r2SCAN+rVV10 predicts that a free-standing HfO2 slab (parent phase: polar orthorhombic Pca21, orientation: (101), cation layers: 8) (polar axis c, at -1.5% biaxial strain, bare) (remark: not checked against measurements; it may have no barrier to the lower form; only metastable) has an average nearest-neighbour bond length in cation plane 7 starting from the polarisation's positive face of 2.094 Å and an average nearest-neighbour bond length in cation plane 8 starting from the polarisation's positive face of 2.063 Å. PBEsol on rescaled r2SCAN geometries predicts that one H atom captured by the Ti monovacancy in N2TaTi (space group I41/amd) (remark: not checked against measurements; the real crystal is probably full of vacancies, unlike this ideal one) has a log₁₀ c_v for 50% H trapping at 100 °C (c_v in vacancies per host atom) of -19.0, a log₁₀ c_v for 50% H trapping at 400 °C (c_v in vacancies per host atom) of -10.7 and a log₁₀ c_v for 50% H trapping at 800 °C (c_v in vacancies per host atom) of -6.8.